DFT results

## ordered Zr0.5Ti0.5O2 (Cm)
GGA-PBEsol results
a-axis lattice constant: 12.66 Å
unit cell dimension b: 3.894 Å
c-axis lattice parameter: 9.008 Å
ρ_calc: 4.260 g/cm^3
average nearest-neighbour interatomic distance: 1.893 Å
lattice parameter β (conventional cell): 134.5 degrees
experimental value: Zr0.5Ti0.5O2 (orthorhombic, Pbcn): density 5.06 g/cm³

## ordered Cd0.5Zn0.5S (P3m1), ε_[0001] = +1%, uniaxial
GGA-PBEsol results
a-axis lattice constant: 3.926 Å
c-axis lattice parameter: 6.597 Å
ρ_calc: 4.563 g/cm^3
average nearest-neighbour interatomic distance: 2.378 Å
smallest first-neighbour distance of cadmium: 2.489 Å
longest Cd bond length in the first coordination shell: 2.522 Å

## Hf2SnSiO8 (Cmm2), -1.5% biaxial strain in the (010) plane
GGA-PBE results
a-axis lattice constant: 6.516 Å
unit cell dimension b: 6.706 Å
c-axis lattice parameter: 6.126 Å
ρ_calc: 7.838 g/cm^3
average nearest-neighbour interatomic distance: 1.920 Å
smallest first-neighbour distance of oxygen: 1.800 Å

## HfSnO4 (hafnium tin oxide) (Cmmm), -0.8% isotropic strain within the (100) plane
GGA-PBE results
a-axis lattice constant: 6.870 Å
unit cell dimension b: 6.842 Å
c-axis lattice parameter: 3.197 Å
ρ_calc: 7.983 g/cm^3
average nearest-neighbour interatomic distance: 2.082 Å
smallest first-neighbour distance of tin: 2.083 Å

## AlB3N2As2 (Pmm2), pressurized to 2 GPa
rev-vdW-DF2 results
a-axis lattice constant: 3.162 Å
unit cell dimension b: 6.023 Å
c-axis lattice parameter: 5.484 Å
ρ_calc: 3.772 g/cm^3
average nearest-neighbour interatomic distance: 1.628 Å
smallest first-neighbour distance of boron: 1.378 Å

## HfSeTe (P3m1), ε_[1-100] = +1.5%, uniaxial
PBE+D3(BJ) results
a-axis lattice constant: 3.833 Å
c-axis lattice parameter: 6.357 Å
ρ_calc: 7.975 g/cm^3
average nearest-neighbour interatomic distance: 2.733 Å
smallest first-neighbour distance of tellurium: 2.880 Å
longest Te bond length in the first coordination shell: 2.890 Å

## Ti2NbN3 (titanium niobium nitride) (C2/m), -2% isotropic strain within the (001) plane
GGA-PBEsol results
a-axis lattice constant: 15.34 Å
unit cell dimension b: 2.950 Å
c-axis lattice parameter: 5.317 Å
ρ_calc: 6.721 g/cm^3
average nearest-neighbour interatomic distance: 2.094 Å
smallest first-neighbour distance of titanium: 2.068 Å

## InCo3BiS2 (indium cobalt bismuth sulfide) (R-3m)
GGA-PBEsol results
a-axis lattice constant: 5.348 Å
c-axis lattice parameter: 13.23 Å
ρ_calc: 8.585 g/cm^3
average nearest-neighbour interatomic distance: 2.301 Å
smallest first-neighbour distance of indium: 2.692 Å
longest In bond length in the first coordination shell: 2.692 Å

## ScV2F11 (scandium vanadium fluoride) (I4/mcm)
PBE+U results
a-axis lattice constant: 8.490 Å
c-axis lattice parameter: 9.955 Å

## Cd3ZnS2Se2 (R3m)
GGA-PBEsol results
a-axis lattice constant: 4.116 Å
c-axis lattice parameter: 40.87 Å
ρ_calc: 5.188 g/cm^3
average nearest-neighbour interatomic distance: 2.489 Å
smallest first-neighbour distance of selenium: 2.596 Å
longest Se bond length in the first coordination shell: 2.622 Å

## Ge2As2STe4 (R3m), +2% isotropic strain within the (0001) plane
rev-vdW-DF2 results
a-axis lattice constant: 4.111 Å
c-axis lattice parameter: 50.22 Å
ρ_calc: 5.675 g/cm^3
average nearest-neighbour interatomic distance: 2.806 Å
smallest first-neighbour distance of arsenic: 2.847 Å
longest As bond length in the first coordination shell: 3.045 Å

## PbHgSeTe (R3m), pressurized to 1.5 GPa
r²SCAN results
a-axis lattice constant: 4.333 Å
c-axis lattice parameter: 20.74 Å
ρ_calc: 9.073 g/cm^3
average nearest-neighbour interatomic distance: 2.983 Å
smallest first-neighbour distance of mercury: 2.970 Å
longest Hg bond length in the first coordination shell: 2.985 Å

## ordered Ba0.5Sr0.5TiO3 (R3m), -1% isotropic strain within the (0001) plane
GGA-PBEsol results
a-axis lattice constant: 5.528 Å
c-axis lattice parameter: 13.78 Å
ρ_calc: 5.693 g/cm^3
average nearest-neighbour interatomic distance: 2.066 Å
smallest first-neighbour distance of titanium: 1.900 Å
longest Ti bond length in the first coordination shell: 2.037 Å

## WZrS2Te2 (Pm), ε_[010] = +1.6%, uniaxial
PBE+D3(BJ) results
a-axis lattice constant: 6.143 Å
unit cell dimension b: 3.457 Å
c-axis lattice parameter: 13.44 Å
ρ_calc: 6.964 g/cm^3
average nearest-neighbour interatomic distance: 2.586 Å
smallest first-neighbour distance of zirconium: 2.478 Å

## CuAu-ordered Ga0.5Al0.5N, -1% isotropic strain within the (001) plane
GGA-PBE results
a-axis lattice constant: 3.136 Å
c-axis lattice parameter: 4.509 Å
ρ_calc: 4.670 g/cm^3
average nearest-neighbour interatomic distance: 1.916 Å
smallest first-neighbour distance of nitrogen: 1.901 Å
longest N bond length in the first coordination shell: 1.962 Å

## CuFeMo2O8 (copper iron molybdenum oxide) (C2/c)
PBE+U results
a-axis lattice constant: 9.345 Å
unit cell dimension b: 11.53 Å
c-axis lattice parameter: 4.972 Å
lattice parameter β (conventional cell): 90.60 degrees

## ordered Hf0.75Ti0.25N (R-3m), +2% isotropic strain within the (0001) plane
GGA-PBEsol results
a-axis lattice constant: 3.199 Å
c-axis lattice parameter: 30.07 Å
ρ_calc: 11.95 g/cm^3
average nearest-neighbour interatomic distance: 2.223 Å
smallest first-neighbour distance of titanium: 2.194 Å
longest Ti bond length in the first coordination shell: 2.194 Å

## RuCoAl2 intermetallic (P21)
LDA results
a-axis lattice constant: 4.652 Å
unit cell dimension b: 4.626 Å
c-axis lattice parameter: 4.663 Å
ρ_calc: 7.083 g/cm^3
average nearest-neighbour interatomic distance: 2.387 Å
lattice parameter β (conventional cell): 90.44 degrees

## rocksalt GeSe (Fm-3m)
GGA-PBE results
a-axis lattice constant: 5.654 Å
ρ_calc: 5.571 g/cm^3
average nearest-neighbour interatomic distance: 2.827 Å
experimental value: a = 5.73 Å (high-temperature cubic B1); GeSe (Pnma): density 5.6 g/cm³

## ordered Ga0.5Al0.5P0.25Sb0.75 (Pm)
GGA-PBEsol results
a-axis lattice constant: 6.935 Å
unit cell dimension b: 4.210 Å
c-axis lattice parameter: 7.298 Å
ρ_calc: 4.595 g/cm^3
average nearest-neighbour interatomic distance: 2.519 Å
lattice parameter β (conventional cell): 90.07 degrees

## Gd3Ni6Si2 (Im-3m)
PBE+U results
a-axis lattice constant: 8.826 Å

## ordered Mg0.4Cd0.2Zn0.4Te (Imm2)
r²SCAN results
a-axis lattice constant: 4.468 Å
unit cell dimension b: 4.473 Å
c-axis lattice parameter: 31.92 Å
ρ_calc: 4.840 g/cm^3
average nearest-neighbour interatomic distance: 2.732 Å
smallest first-neighbour distance of tellurium: 2.671 Å

## GeSiC (Imm2)
GGA-PBEsol results
a-axis lattice constant: 3.368 Å
unit cell dimension b: 3.420 Å
c-axis lattice parameter: 14.73 Å
ρ_calc: 4.414 g/cm^3
average nearest-neighbour interatomic distance: 2.041 Å
smallest first-neighbour distance of carbon: 1.965 Å

## ordered NaTa0.5Nb0.5O3 (P4/m), +2% isotropic strain within the (001) plane
GGA-PBE results
a-axis lattice constant: 5.653 Å
c-axis lattice parameter: 3.964 Å
ρ_calc: 5.450 g/cm^3
average nearest-neighbour interatomic distance: 2.127 Å
smallest first-neighbour distance of sodium: 2.643 Å
longest Na bond length in the first coordination shell: 2.998 Å

## W2MoGe3Si3 (Cm), -0.75% biaxial strain in the (001) plane
GGA-PBE results
a-axis lattice constant: 12.23 Å
unit cell dimension b: 4.613 Å
c-axis lattice parameter: 4.665 Å
ρ_calc: 9.838 g/cm^3
average nearest-neighbour interatomic distance: 2.615 Å
smallest first-neighbour distance of silicon: 2.563 Å

## Mn4Ir3RhSi4 (manganese iridium rhodium silicide) (Pm)
GGA-PBE results
a-axis lattice constant: 6.022 Å
unit cell dimension b: 3.849 Å
c-axis lattice parameter: 7.241 Å
ρ_calc: 10.01 g/cm^3
average nearest-neighbour interatomic distance: 2.441 Å
lattice parameter β (conventional cell): 90.02 degrees

## NbWS4 (niobium tungsten sulfide) (P-3m1)
PBE+D3(BJ) results
a-axis lattice constant: 3.224 Å
c-axis lattice parameter: 23.99 Å
ρ_calc: 6.227 g/cm^3
average nearest-neighbour interatomic distance: 2.434 Å
smallest first-neighbour distance of niobium: 2.447 Å
longest Nb bond length in the first coordination shell: 2.451 Å

## Na2MnP2O7 (Imma)
PBE+U results
a-axis lattice constant: 8.335 Å
unit cell dimension b: 13.82 Å
c-axis lattice parameter: 6.604 Å

## MoSnS4 (molybdenum tin sulfide) (Cmmm), pressurized to 3 GPa
r²SCAN results
a-axis lattice constant: 7.934 Å
unit cell dimension b: 8.041 Å
c-axis lattice parameter: 3.860 Å
ρ_calc: 4.625 g/cm^3
average nearest-neighbour interatomic distance: 2.402 Å
smallest first-neighbour distance of sulfur: 2.357 Å

## ordered Mg0.25Zn0.75S0.25Se0.75 (Pm), -1% isotropic strain within the (001) plane
r²SCAN results
a-axis lattice constant: 7.940 Å
unit cell dimension b: 3.967 Å
c-axis lattice parameter: 11.45 Å
ρ_calc: 4.507 g/cm^3
average nearest-neighbour interatomic distance: 2.420 Å
smallest first-neighbour distance of sulfur: 2.348 Å

## Ba2CrTeO6 (R-3m)
PBE+U results
a-axis lattice constant: 5.928 Å
c-axis lattice parameter: 29.80 Å

## MnFeCoPd (Amm2), -3% biaxial strain in the (001) plane
GGA-PBE results
a-axis lattice constant: 4.054 Å
unit cell dimension b: 5.811 Å
c-axis lattice parameter: 8.674 Å
ρ_calc: 8.975 g/cm^3
average nearest-neighbour interatomic distance: 2.461 Å
smallest first-neighbour distance of manganese: 2.453 Å